Relaxed structures from a DFT study of HCOOH adsorbed on bare monoclinic HfO2(001)

They can include metastable forms and reference structures, such as a clean host or a free molecule. Learned potentials proposed many of the starting structures, and made any amorphous part.

A slab (CH2Hf32O66), relaxed in r2SCAN+rVV10 with the first 24 atoms held:
101
Lattice="10.179 0 0 0 10.3684 0 0 0 27" pbc="T T F"
O 4.043 3.686 5
O 9.132 3.686 5
O 4.043 8.87 5
O 9.132 8.87 5
O 1.29 1.035 5.263
O 6.38 1.035 5.263
O 1.29 6.219 5.263
O 6.38 6.219 5.263
Hf 2.806 4.949 5.895
Hf 7.896 4.949 5.895
Hf 2.806 10.133 5.895
Hf 7.896 10.133 5.895
Hf 0.106 2.399 6.099
Hf 5.196 2.399 6.099
Hf 0.106 7.583 6.099
Hf 5.196 7.583 6.099
O 1.55 3.67 6.667
O 6.64 3.67 6.667
O 1.55 8.854 6.667
O 6.64 8.854 6.667
O 3.633 1.3 6.998
O 8.723 1.3 6.998
O 3.633 6.484 6.998
O 8.723 6.484 6.998
O 3.926 3.972 7.581
O 9.011 3.962 7.611
O 3.927 9.144 7.588
O 9.011 9.15 7.592
O 0.888 1.581 7.957
O 5.972 1.595 7.971
O 0.881 6.763 7.993
O 5.963 6.784 7.986
Hf 2.472 2.8 8.456
Hf 7.543 2.818 8.486
Hf 2.464 7.997 8.474
Hf 7.549 7.999 8.473
Hf 4.762 0.227 8.807
Hf 9.823 0.254 8.799
Hf 4.734 5.428 8.821
Hf 9.844 5.408 8.836
O 1.192 4.104 9.341
O 6.326 4.2 9.298
O 1.203 9.349 9.29
O 6.313 9.336 9.319
O 3.22 1.31 9.697
O 8.293 1.321 9.712
O 3.183 6.499 9.741
O 8.295 6.506 9.731
O 3.597 3.862 10.145
O 3.561 9.027 10.191
O 8.664 9.057 10.21
O 8.687 3.877 10.254
O 5.601 1.037 10.594
O 0.512 1.077 10.592
O 0.458 6.171 10.678
O 5.547 6.219 10.659
Hf 2.032 4.88 11.143
Hf 7.146 4.996 11.116
Hf 2.035 10.13 11.079
Hf 7.133 10.162 11.132
Hf 4.384 2.42 11.414
Hf 9.493 2.402 11.49
Hf 4.253 7.522 11.501
Hf 9.416 7.574 11.453
O 5.993 3.586 11.916
O 0.764 8.84 11.95
O 5.748 8.914 12.001
O 0.822 3.635 12.143
O 2.912 1.224 12.283
O 8.004 1.284 12.324
O 7.846 6.534 12.348
O 2.779 6.333 12.376
O 3.303 3.779 12.77
O 3.109 9.031 12.863
O 8.163 9.139 12.906
O 8.238 4.021 13.046
O 0.245 1.437 13.223
O 5.331 1.514 13.21
O 5.103 6.726 13.316
O 0.054 6.796 13.3
Hf 1.93 2.445 13.776
Hf 6.671 2.877 13.836
Hf 6.594 7.985 13.783
Hf 4.208 0.056 13.896
Hf 1.515 8.061 13.87
Hf 9.052 0.277 14.015
Hf 3.771 5.388 14.102
Hf 8.864 5.658 14.114
O 5.431 4.196 14.633
O 0.305 9.385 14.719
O 5.599 9.346 14.787
O 2.964 1.157 14.893
O 7.966 1.677 14.941
O 2.085 4.209 14.948
O 2.725 6.909 14.941
O 7.655 6.847 15.02
O 10.12 4.906 15.463
H 9.794 2.646 15.589
O 0.589 2.73 15.596
C 0.979 4.134 15.802
H 1.28 4.266 16.844

A slab (CH2Hf32O66), relaxed in r2SCAN+rVV10 with the first 24 atoms held:
101
Lattice="10.179 0 0 0 10.3684 0 0 0 27" pbc="T T F"
O 4.043 3.686 5
O 9.132 3.686 5
O 4.043 8.87 5
O 9.132 8.87 5
O 1.29 1.035 5.263
O 6.38 1.035 5.263
O 1.29 6.219 5.263
O 6.38 6.219 5.263
Hf 2.806 4.949 5.895
Hf 7.896 4.949 5.895
Hf 2.806 10.133 5.895
Hf 7.896 10.133 5.895
Hf 0.106 2.399 6.099
Hf 5.196 2.399 6.099
Hf 0.106 7.583 6.099
Hf 5.196 7.583 6.099
O 1.55 3.67 6.667
O 6.64 3.67 6.667
O 1.55 8.854 6.667
O 6.64 8.854 6.667
O 3.633 1.3 6.998
O 8.723 1.3 6.998
O 3.633 6.484 6.998
O 8.723 6.484 6.998
O 3.925 3.97 7.589
O 9.012 3.96 7.595
O 3.924 9.144 7.601
O 9.019 9.155 7.58
O 0.87 1.605 7.994
O 5.97 1.59 7.983
O 0.875 6.786 7.983
O 5.971 6.775 7.97
Hf 2.461 2.82 8.465
Hf 7.548 2.818 8.481
Hf 2.459 8.004 8.483
Hf 7.56 7.992 8.458
Hf 4.752 0.23 8.818
Hf 9.835 0.235 8.824
Hf 4.73 5.44 8.81
Hf 9.848 5.41 8.81
O 1.228 4.164 9.303
O 6.302 4.181 9.293
O 6.301 9.325 9.31
O 1.251 9.389 9.29
O 3.2 1.326 9.726
O 3.196 6.514 9.723
O 8.297 6.49 9.713
O 8.27 1.31 9.752
O 8.687 9.039 10.146
O 8.653 3.838 10.214
O 3.574 3.882 10.196
O 3.611 9.07 10.241
O 5.56 1.014 10.632
O 0.483 6.182 10.619
O 5.58 6.252 10.617
O 0.433 0.99 10.681
Hf 2.038 4.957 11.131
Hf 7.132 4.97 11.091
Hf 7.147 10.129 11.103
Hf 2.061 10.159 11.138
Hf 4.285 2.364 11.423
Hf 9.442 7.572 11.421
Hf 9.361 2.335 11.516
Hf 4.392 7.605 11.499
O 5.852 3.651 11.94
O 0.9 8.725 11.897
O 0.741 3.618 11.955
O 5.952 8.832 12.056
O 2.769 1.319 12.341
O 7.943 6.444 12.322
O 2.887 6.47 12.333
O 7.865 1.181 12.428
O 8.416 8.991 12.767
O 3.095 3.945 12.909
O 8.192 3.882 12.896
O 3.176 9.167 13.004
O 5.154 1.569 13.188
O 0.185 6.68 13.223
O 0.039 1.518 13.334
O 5.293 6.688 13.269
Hf 1.55 2.757 13.793
Hf 6.549 2.874 13.776
Hf 6.909 7.835 13.806
Hf 1.635 7.97 13.787
Hf 9.177 5.322 13.985
Hf 3.951 5.471 14.011
Hf 9.009 0.079 14.086
Hf 3.977 0.347 14.183
O 0.395 9.315 14.619
O 0.44 4.13 14.71
O 5.41 4.161 14.68
O 7.915 6.497 14.925
O 2.717 6.693 14.935
O 5.269 8.88 14.855
O 2.656 1.538 14.963
O 7.974 1.85 15.032
O 7.385 9.548 15.085
O 5.537 0.59 15.595
C 6.049 9.707 15.666
H 7.478 1.573 15.816
H 6.125 9.339 16.697

A slab (CH2Hf32O66), relaxed in r2SCAN+rVV10 with the first 24 atoms held:
101
Lattice="10.179 0 0 0 10.3684 0 0 0 27" pbc="T T F"
O 4.043 3.686 5
O 9.132 3.686 5
O 4.043 8.87 5
O 9.132 8.87 5
O 1.29 1.035 5.263
O 6.38 1.035 5.263
O 1.29 6.219 5.263
O 6.38 6.219 5.263
Hf 2.806 4.949 5.895
Hf 7.896 4.949 5.895
Hf 2.806 10.133 5.895
Hf 7.896 10.133 5.895
Hf 0.106 2.399 6.099
Hf 5.196 2.399 6.099
Hf 0.106 7.583 6.099
Hf 5.196 7.583 6.099
O 1.55 3.67 6.667
O 6.64 3.67 6.667
O 1.55 8.854 6.667
O 6.64 8.854 6.667
O 3.633 1.3 6.998
O 8.723 1.3 6.998
O 3.633 6.484 6.998
O 8.723 6.484 6.998
O 3.926 3.959 7.588
O 9.01 3.969 7.597
O 9.012 9.148 7.61
O 3.928 9.156 7.574
O 0.879 1.582 7.994
O 5.964 1.6 7.984
O 0.884 6.768 7.967
O 5.971 6.779 7.972
Hf 2.464 2.812 8.473
Hf 7.551 2.813 8.475
Hf 2.473 7.986 8.454
Hf 7.545 8.001 8.483
Hf 4.737 0.242 8.816
Hf 9.841 0.226 8.838
Hf 4.765 5.408 8.807
Hf 9.822 5.439 8.809
O 6.314 4.148 9.32
O 1.206 4.167 9.294
O 1.194 9.296 9.335
O 6.33 9.385 9.293
O 3.184 1.312 9.736
O 8.293 1.322 9.735
O 3.217 6.492 9.7
O 8.29 6.506 9.713
O 3.598 9.044 10.129
O 3.565 3.84 10.191
O 8.666 3.869 10.219
O 8.688 9.064 10.253
O 5.597 6.21 10.595
O 0.499 6.251 10.624
O 0.459 0.993 10.68
O 5.548 1.032 10.656
Hf 2.035 4.938 11.08
Hf 7.136 4.973 11.137
Hf 2.044 10.077 11.13
Hf 7.14 10.171 11.118
Hf 4.372 7.594 11.401
Hf 4.266 2.342 11.5
Hf 9.414 2.384 11.466
Hf 9.484 7.6 11.504
O 5.979 8.758 11.9
O 0.766 3.649 11.956
O 5.764 3.719 12.008
O 0.826 8.835 12.132
O 2.879 6.42 12.288
O 8.002 6.462 12.322
O 2.788 1.161 12.367
O 7.857 1.33 12.358
O 3.304 8.976 12.742
O 3.108 3.862 12.864
O 8.17 3.954 12.927
O 8.223 9.178 13.033
O 5.292 6.692 13.194
O 5.118 1.543 13.31
O 0.058 1.602 13.322
O 0.195 6.714 13.291
Hf 1.932 7.651 13.745
Hf 6.613 2.789 13.797
Hf 6.639 8.044 13.833
Hf 1.503 2.893 13.876
Hf 4.199 5.235 13.919
Hf 9.016 5.494 14.04
Hf 3.776 0.217 14.086
Hf 8.883 0.425 14.115
O 5.404 9.374 14.631
O 0.304 4.226 14.725
O 5.576 4.131 14.795
O 2.726 1.74 14.938
O 2.945 6.352 14.909
O 7.768 6.742 14.929
O 2.126 9.41 14.925
O 7.671 1.62 15.02
O 10.133 9.938 15.41
O 0.765 7.868 15.799
C 1.057 9.315 15.825
H 1.384 7.407 16.386
H 1.361 9.607 16.836

A slab (CH2Hf32O66), relaxed in r2SCAN+rVV10 with the first 24 atoms held:
101
Lattice="10.179 0 0 0 10.3684 0 0 0 27" pbc="T T F"
O 4.043 3.686 5
O 9.132 3.686 5
O 4.043 8.87 5
O 9.132 8.87 5
O 1.29 1.035 5.263
O 6.38 1.035 5.263
O 1.29 6.219 5.263
O 6.38 6.219 5.263
Hf 2.806 4.949 5.895
Hf 7.896 4.949 5.895
Hf 2.806 10.133 5.895
Hf 7.896 10.133 5.895
Hf 0.106 2.399 6.099
Hf 5.196 2.399 6.099
Hf 0.106 7.583 6.099
Hf 5.196 7.583 6.099
O 1.55 3.67 6.667
O 6.64 3.67 6.667
O 1.55 8.854 6.667
O 6.64 8.854 6.667
O 3.633 1.3 6.998
O 8.723 1.3 6.998
O 3.633 6.484 6.998
O 8.723 6.484 6.998
O 3.928 3.956 7.585
O 9.015 3.977 7.598
O 9.015 9.147 7.604
O 3.935 9.156 7.552
O 0.874 1.591 8.002
O 5.962 1.605 7.987
O 0.871 6.777 7.989
O 5.968 6.78 7.975
Hf 2.482 7.986 8.44
Hf 2.466 2.814 8.478
Hf 7.558 2.808 8.468
Hf 7.556 7.989 8.479
Hf 4.736 0.235 8.806
Hf 9.846 0.22 8.838
Hf 4.772 5.396 8.806
Hf 9.822 5.434 8.829
O 1.216 4.183 9.292
O 6.334 4.154 9.304
O 1.208 9.31 9.317
O 6.343 9.389 9.268
O 3.168 1.295 9.745
O 8.278 1.303 9.738
O 3.215 6.482 9.694
O 8.272 6.484 9.728
O 3.609 9.03 10.071
O 3.567 3.825 10.187
O 8.676 3.844 10.21
O 8.699 9.039 10.237
O 5.601 6.191 10.596
O 0.438 0.98 10.691
O 5.524 1.002 10.659
O 0.468 6.227 10.695
Hf 2.044 4.928 11.09
Hf 7.159 4.978 11.123
Hf 2.071 10.094 11.102
Hf 7.152 10.177 11.084
Hf 4.359 7.582 11.355
Hf 4.261 2.324 11.521
Hf 9.399 2.372 11.48
Hf 9.486 7.63 11.555
O 0.76 3.62 11.944
O 5.999 8.732 11.851
O 5.785 3.701 11.954
O 0.856 8.838 12.097
O 2.905 6.415 12.275
O 2.712 1.194 12.402
O 7.816 1.335 12.357
O 8.01 6.454 12.381
O 3.361 9.016 12.623
O 3.104 3.865 12.849
O 8.197 3.947 12.9
O 8.222 9.195 12.965
O 5.284 6.722 13.204
O 5.069 1.579 13.318
O 0.03 1.548 13.385
O 0.167 6.84 13.45
Hf 1.997 7.786 13.749
Hf 6.609 8.101 13.745
Hf 1.547 2.814 13.841
Hf 6.535 2.84 13.774
Hf 4.126 5.295 13.914
Hf 9.113 5.423 14.014
Hf 3.685 0.154 14.146
Hf 8.756 0.47 14.123
O 5.462 9.41 14.574
O 0.337 4.199 14.671
O 5.556 4.216 14.761
O 2.886 6.384 14.898
O 2.253 9.318 14.904
O 7.613 1.718 15.013
O 2.728 1.752 14.969
O 7.831 6.761 15.021
O 9.367 9.695 15.661
H 8.314 7.181 15.796
C 9.901 8.896 16.535
O 9.512 7.757 16.745
H 0.57 9.321 17.084

A slab (CH2Hf32O66), relaxed in r2SCAN+rVV10 with the first 24 atoms held:
101
Lattice="10.179 0 0 0 10.3684 0 0 0 27" pbc="T T F"
O 4.043 3.686 5
O 9.132 3.686 5
O 4.043 8.87 5
O 9.132 8.87 5
O 1.29 1.035 5.263
O 6.38 1.035 5.263
O 1.29 6.219 5.263
O 6.38 6.219 5.263
Hf 2.806 4.949 5.895
Hf 7.896 4.949 5.895
Hf 2.806 10.133 5.895
Hf 7.896 10.133 5.895
Hf 0.106 2.399 6.099
Hf 5.196 2.399 6.099
Hf 0.106 7.583 6.099
Hf 5.196 7.583 6.099
O 1.55 3.67 6.667
O 6.64 3.67 6.667
O 1.55 8.854 6.667
O 6.64 8.854 6.667
O 3.633 1.3 6.998
O 8.723 1.3 6.998
O 3.633 6.484 6.998
O 8.723 6.484 6.998
O 3.924 3.972 7.579
O 9.018 3.962 7.6
O 3.925 9.144 7.591
O 9.012 9.15 7.593
O 0.888 1.583 7.961
O 5.968 1.596 7.971
O 0.88 6.764 7.999
O 5.963 6.787 7.985
Hf 2.471 2.804 8.459
Hf 7.552 2.81 8.475
Hf 2.461 8.001 8.478
Hf 7.552 7.995 8.472
Hf 4.761 0.227 8.811
Hf 9.829 0.252 8.802
Hf 4.732 5.43 8.816
Hf 9.843 5.403 8.837
O 6.335 4.206 9.272
O 1.204 9.35 9.303
O 6.322 9.341 9.311
O 1.188 4.101 9.356
O 3.214 1.314 9.71
O 8.281 1.298 9.702
O 3.186 6.508 9.737
O 8.296 6.499 9.735
O 3.592 3.866 10.141
O 8.695 3.861 10.219
O 3.561 9.044 10.199
O 8.672 9.037 10.215
O 5.593 1.03 10.593
O 0.503 1.072 10.602
O 0.451 6.167 10.694
O 5.549 6.213 10.654
Hf 7.142 4.968 11.089
Hf 2.025 10.128 11.103
Hf 7.154 10.184 11.115
Hf 2.041 4.892 11.151
Hf 4.354 2.401 11.407
Hf 9.512 2.429 11.506
Hf 4.279 7.541 11.489
Hf 9.408 7.565 11.465
O 5.978 3.558 11.861
O 0.775 8.787 11.959
O 5.778 8.934 11.986
O 0.828 3.671 12.189
O 2.872 1.238 12.316
O 8.011 1.306 12.318
O 2.807 6.349 12.365
O 7.835 6.518 12.352
O 3.31 3.792 12.764
O 8.24 3.998 12.934
O 3.111 9.034 12.868
O 8.197 9.155 12.908
O 0.26 1.455 13.216
O 5.292 1.518 13.199
O 5.141 6.783 13.296
O 0.056 6.704 13.383
Hf 6.708 2.819 13.769
Hf 6.588 8.064 13.787
Hf 4.159 0.084 13.913
Hf 1.923 2.506 13.857
Hf 1.543 8.003 13.867
Hf 9.104 0.278 14.03
Hf 3.875 5.37 14.058
Hf 8.749 5.648 14.07
O 5.577 4.234 14.563
O 0.344 9.345 14.712
O 5.555 9.374 14.8
O 2.928 1.169 14.929
O 7.87 1.572 14.915
O 2.755 6.853 14.931
O 7.649 6.903 15.011
O 2.474 4.135 15.084
O 9.475 4.38 15.537
O 0.467 2.487 15.575
H 2.018 4.44 15.871
C 9.746 3.222 16.005
H 9.16 2.889 16.866
